α-quartz SiO2 (P3221), B on Si's site next to interstitial Na, charge +1, spin 1/2, about C1 symmetry, nucleus: Na with 6 O at 2.20 to 2.62 Å, part of the defect, 2.26 Å from the atom with the most spin by PBEsol on HSE06 geometries (remark: not fully relaxed) -> C_Q(²³Na) -3.79 MHz, Voronoi atomic spin population ρ -0.001 electrons